Calculated properties

Calculations on a Ga-for-Ge substitution (Ga_Ge) in CGeSi6 (No. 146) (on 1 of 4 sublattice sites) with LDA yield a density of states within about 0.4 eV of the Fermi level of 0.136 states/eV per atom.

Calculations on Al3As2GaP2 (No. 160) with r2SCAN+rVV10 yield a volume of 21.5 Å³/atom.

Calculations on a (010) slab of S3SeZn4 (No. 8) (9.6 Å thick layer) with LDA (remark: doubtful: it includes the strain energy of another functional's geometry) yield a surface energy of 0.55 J/m2.

Calculations on a neutral Ca antisite on the Zn site (Ca_Zn) in CaP2Zn2 (No. 164) (30-atom supercell, elemental reference states) with revPBE+D3 (remark: doubtful: it includes the strain energy of another functional's geometry) yield a defect formation energy of -0.27 eV.